Computed values

[r2SCAN+rVV10] (110) MgF₂ surface, top Mg atom (originally bonded to 5 F) carrying 1 TMEDA (TMEDA = tetramethylethylenediamine), 1.58 nm² cell: Mg Bader charge = 1.79 e, total Bader charge on the ligands = 0.06 e, displacement of the Mg atom away from the surface = 0.26 Å, shortest surface bond of the Mg atom = 1.98 Å, number of surface bonds retained by the Mg atom = 5
[r2SCAN+rVV10] bare MgO(100), top Mg atom (originally bonded to 5 O) carrying 2 Cl and 1 PMe3 (the surface has 2 H on its O atoms), 1.41 nm² cell (remark: a state may be metastable): Mg Bader charge = 1.74 e, total Bader charge on the ligands = -1.70 e, displacement of the Mg atom away from the surface = 1.13 Å, shortest surface bond of the Mg atom = 2.00 Å, number of surface bonds retained by the Mg atom = 2